According to LDA, HfRuI2Br4 [C2/m] (remark: doubtful) has a m<sub>h</sub>* (harmonic average over directions) of 5.056 m_0. According to HSE, Cs3RbAs4H4 [P1] (at 2 GPa) (remark: without LO-TO splitting) has a highest Γ-point phonon frequency of 2033 cm^-1. According to evGW0@r2SCAN, Rb<sub>2</sub>LiScCl<sub>6</sub> [No. 225] has a calculated band gap E<sub>g</sub> of 7.9 eV. At the rigid-ion Morse (force field) level, Sr<sub>2</sub>ZrTiO<sub>6</sub> [No. 12] (+1.6% biaxial strain in the (001) plane) shows an atomic volume of 13 Å3/atom. According to GW (G₀W₀@r2SCAN), InAl4PAs4 [R3m] (+3% biaxial strain in the (0001) plane) has a calculated band gap E<sub>g</sub> of 1.6 eV. According to r²SCAN, CoGa2Se4 [I-42m] has a transverse elastic wave velocity in the polycrystal of 2.299 km/s and an elastic Debye temperature θ<sub>D</sub> of 264.2 K. At the r²SCAN level, SrCaAgP [No. 216] shows an atomic volume of 25 Å3/atom. At the SevenNet-l3i5 (machine-learned potential) level, rubidium monoxide [No. 164] shows a formation energy of -0.9 eV per atom. When Rb2O (Fm-3m) is measured, the formation enthalpy is -78.9 kcal/mol (marked doubtful in source). At the WC level, fluorite-type PtSn<sub>2</sub> (-1.2% biaxial strain in the (110) plane) shows an electronic density of states near the Fermi level (within about 0.2 eV) of 0.354 states/eV per atom and a Fermi velocity averaged over the Fermi surface of 8.688 10⁵ m/s. According to HSE12s, SrSnP [No. 129] has an atomic volume of 29 Å3/atom. According to optB88-vdW, Ta2NbC2N [Cm] has an electronic density of states near the Fermi level (within about 0.4 eV) of 0.608 states/eV per atom. According to LDA, MgYNS [No. 123] (remark: without LO-TO splitting) has a highest Γ-point phonon frequency of 392 cm^-1.